Formula	Symmetry	Method	Remark	Mixing energy relative to Ag₂ZnGeSe₄ and Cu₂ZnGeSe₄ in the I-42m structure [meV/atom]
CuAgZnGeSe₄	C2, no. 5	HSE06	doubtful: it includes the strain energy of another functional's geometry	7.280